DFT results

When the breaking of the Si–N bond by an aqueous H2F3⁻ ion in a Si(OSiH3)(NH2)2-NHSiH3 cluster representing silicon oxynitride (explicit solvation by 3 further H2O, 1 mol dm⁻³ etchant, by an associative mechanism) is calculated with ωB97M-V/C-PCM//B3LYP-D4 (remark: this method missed its lab check; probably overstates the barrier, as another protonated group would leave first; ωB97M-V's Si-N barriers are far below those from measured etch rates), the effective activation Gibbs energy at 25 °C (maximum rise above the lowest preceding minimum, reactants included) is 54.3 kJ mol⁻¹ and the log₁₀(k_TST/s⁻¹) per bond (25 °C, [etchant] = 1 M) is 3.3. We ran r2SCAN-D4/SMD//B3LYP-D4 on solution-phase oxidation of the Si-Si linkage of SiH3-SiH3 (a molecular cluster representing silicon) by HO2⁻ in water (no further explicit waters, etchant at 1 mol/L, an alternative to the lowest path found, multistep oxidation) (remark: this method missed its lab check; with so few waters the barrier may be far off) and found that its effective activation Gibbs energy at 25 °C (maximum rise above the lowest preceding minimum, reactants included) is 28.4 kJ mol⁻¹. When the aqueous cleavage of the Ga-N bond of Ga(OH)F(H2O)-NHGa(OH)2(H2O) (a cluster model of GaN) by water (3 further explicit waters, in pure water, hydrolysis) is calculated with ωB97M-V/C-PCM//B3LYP-D4 (remark: this method missed its lab check; the metal has fewer neighbors than in many solids, so may react far more easily than its film; the metal may hold too few waters; ωB97M-V's barriers on metals are below measured ones; forms with a further bridge, which can be much lower, were left out), the effective activation Gibbs energy at 25 °C (maximum rise above the lowest preceding minimum, reactants included) is 44.3 kJ mol⁻¹ and the decadic logarithm of the Eyring–Polanyi rate per bond in s⁻¹ at 25 °C in neat water is 5.0. When H2O2-mediated cleavage of the Ge–N bond in aqueous solution (O–O bond preserved, oxidised germanium nitride surface modelled as a GeF3-NH2 cluster) (explicit solvation by 3 further H2O, 1 mol dm⁻³ etchant, by an associative mechanism) is calculated with ωB97M-V/SMD//B3LYP-D4 (remark: this method missed its lab check), the effective activation Gibbs energy at 25 °C (maximum rise above the lowest preceding minimum, reactants included) is 85.3 kJ mol⁻¹ and the log₁₀(k_TST/s⁻¹) per bond (25 °C, [etchant] = 1 M) is -2.1.